magnesium beryllium tin phosphide MgBeSn₂P₄ [#82] by HSE06 -> theoretical band gap 1.90 eV